compound  symmetry  system  functional  remark  result
bixbyite In2O3  Ia-3  interstitial O, charge -2, C3 symmetry, local vibrational mode: the 3rd highest of 3, 2-fold degenerate  DFT (r2SCAN)  less sure, as it changed much in a smaller cell; may lie within the host's longitudinal optical band  kinetic energy distribution (KED) fraction for the O atom in the defect 0.13; squared mass-weighted eigenvector weight on an O at 2.61 Å from the defect's O, largest of the 3 O atoms at that distance 0.11; mode kinetic-energy share on an O at 2.61 Å from the defect O, the 2nd greatest among 3 such sites 0.11; mode kinetic-energy share on an O at 2.61 Å from the defect O, the 3rd greatest among 3 such sites 0.11; fractional contribution of a nearby oxygen atom to the kinetic energy of the mode (greater of 2 such contributions) 0.05; fraction of the mode's kinetic energy on a nearby O atom (smaller contribution of 2 such atoms) 0.05
amorphous InGaZnO_x (In/Ga/Zn molar ratio 2/3/1)  -  Ga atom (bonded to 4 O at 1.85 to 1.87 Å), pristine, quenched model 4  r²SCAN with semicore states  such values missed their lab check; a learned potential made the glass; the sign means little, as η is near 1  ⁷¹Ga quadrupole coupling C_Q (eQV_zz/h) 13.1 MHz